Fr2VOF5 (100) (space group I4mm, #107) (d_slab = 9.5 Å) was studied in r²SCAN+rVV10, where its electron affinity equals 4.62 eV.
A freestanding sheet of LaFAt2 (space group R3m, #160) (1L) was studied in rVV10, where its ionization potential (IP) equals 5.82 eV.
Ti6NO2 (space group P-31m, #162) was studied in PBEsol, where its elastic stiffness coefficient c33 equals 363.3 GPa, its elastic stiffness coefficient c44 equals 106.7 GPa, its polycrystalline Poisson's ratio ν (Hill average) equals 0.283, its longitudinal wave speed cL in a polycrystal equals 8.177 km s⁻¹, its polycrystalline transverse sound velocity equals 4.497 km s⁻¹ and its elastic-constant Debye temperature TD equals 654.6 K.
Ta substituting for Hf (14-fold site) in Hf6BGe2 (space group P31m) (1 in 18) was studied in PBEsol, where its DOS near EF (about ±0.4 eV) equals 0.576 states/eV per atom.
Ni2AuIn2 (100) (space group P4/mbm, #127) (d_slab = 10.3 Å) was studied in PBEsol, where its calculated bandgap equals 0.00 eV.
Within r2SCAN, Pb3Sn3Te5Se (space group C2/m) (remark: doubtful: it includes the strain energy of another functional's geometry) is found to have an enthalpy of mixing ΔH_mix from the P-3m1 end members PbSnTe2 and PbSnSe2 of 7.249 meV per atom.
NaMg2AlS4 (100) (space group I-42m, #121) (d_slab = 12.0 Å) was studied in HSE06, where its electron affinity equals 3.56 eV.
HfTi2Se6 (space group P-31c, #163) was studied in MS-B86bl, where its calculated bandgap equals 0.00 eV.
Within MGGAC, Ti substituting for Ga in Ga3VO7 (space group R3m) (1 in 9) is found to have a net spin magnetization integrated over the cell of 0.984 μB and a highest spin magnetic moment among all atomic sites of 0.905 μB.
Within PBEsol, Ga5N2P3 (100) (space group Imm2, #44) (d_slab = 3.6 Å) is found to have a surface energy γ of 0.64 J m⁻².
Neutral V_Fe in Fe2CrO5 (space group C2/c, #15) (48 atoms/cell) was studied in r2SCAN, where its DOS near EF (about ±0.4 eV) equals 0.406 states/eV per atom, its degree of spin polarisation around EF equals -1.50 %, its net spin magnetization integrated over the cell equals 1.545 μB and its highest spin magnetic moment among all atomic sites equals 3.585 μB.
Within HSE06, ordered Cd0.25Hg0.25Zn0.5Se (space group Pmm2, #25) is found to have a calculated max. energy gap near EF of 1.296 eV and a calculated E_LUMO − E_HOMO of 1.296 eV.
Within PBEsol, neutral N_i in MgRhIn2 (space group Cmcm, #63) (24-site supercell, all Δμ = 0 relative to the elemental phases) is found to have an E_form of 0.74 eV.
Sc8C2O (110) (space group C2/m, #12) (d_slab = 5.6 Å) was studied in HSE06 (remark: doubtful: it includes the strain energy of another functional's geometry), where its surface energy γ equals 1.41 J m⁻².
Within PET-OMAD-S (machine-learned potential), La2YBiTe2 (space group C2, #5) is found to have a compression modulus of 57 GPa.
ordered Cd0.6Hg0.4Se0.6S0.4 (space group Cm, #8) was studied in Stillinger-Weber (force field), where its average volume per atom equals 26.7 Å^3/atom.
Within PBEsol, In_Ga in TiRhPdGa (space group I-4m2, #119) (substitution level 1/8) is found to have an energy of substitution of 0.74 eV.
Within r²SCAN+D3(BJ)-ATM, Ra2AsI (space group R-3m, #166) (remark: doubtful) is found to have a mh* (harmonic average over directions) of 1.384 m_0.
The (110) surface of ScCo (space group Pm-3m) (10.9 Å film) was studied in r²SCAN+rVV10, where its highest spin magnetic moment among all atomic sites equals 1.382 μB.
TlMnAlF6 (space group P312, #149) was studied in r2SCAN, where its highest spin magnetic moment among all atomic sites equals 4.434 μB.
Within r2SCAN, La6BiSe5 (space group C2/m, #12) is found to have a DOS near EF (about ±0.4 eV) of 0.555 states/eV per atom.
Within PBEsol, TaSi3C4 (space group P3m1, #156) (remark: doubtful: the average over energy may be far from the value at the Fermi level itself, and can even change the other way) is found to have a DOS near EF (about ±0.4 eV) of 0.283 states/eV per atom.
Within PBEsol, Hf4C2SbAs (space group P-6m2, #187) is found to have a compression modulus of 166 GPa.
Within WC, neutral V_Co (next to 11 Co and 1 Cu) in Co8Cu (space group I4/mmm, #139) (Cu-rich environment, 27 atoms per supercell) (remark: doubtful: it includes the strain energy of another functional's geometry) is found to have an E_form of 2.21 eV.
The (110) surface of AuNiSb (space group F-43m) (6.4 Å film) was studied in r²SCAN+rVV10 (remark: doubtful), where its DOS near EF (about ±0.2 eV) equals 0.536 states/eV per atom.
Within r²SCAN+D3(BJ), In5AlP2As4 (space group P3m1) is found to have a calculated max. energy gap near EF of 0.640 eV and a calculated E_LUMO − E_HOMO of 0.640 eV.
Within DD-r²SCANH, MgCdS2 (space group P3m1) is found to have a calculated max. energy gap near EF of 3.726 eV and a calculated E_LUMO − E_HOMO of 3.726 eV.
Within PBEsol, SrAuP (100) (space group I-4m2, #119) (d_slab = 6.4 Å) is found to have a surface energy γ of 1.00 J m⁻².
Be3HgS4 (space group P-43m, #215) was studied in LMBJ, where its mh* (harmonic average over directions) equals 0.574 m_0.
Within HSEsol, the (010) surface of BaPd2Al5 (space group Immm) (11.0 Å film) (remark: doubtful: it includes the strain energy of another functional's geometry) is found to have a surface energy γ of 1.27 J m⁻².
ordered Sn0.5Si0.5 (space group Cm, #8) was studied in HSE06 (remark: doubtful: it includes the strain energy of another functional's geometry), where its formation energy per atom equals 0.15 eV atom⁻¹.
ordered In0.25Ga0.75As (space group Pm-3m, #221) was studied in MS-B86bl, where its formation energy per atom equals 0.02 eV atom⁻¹.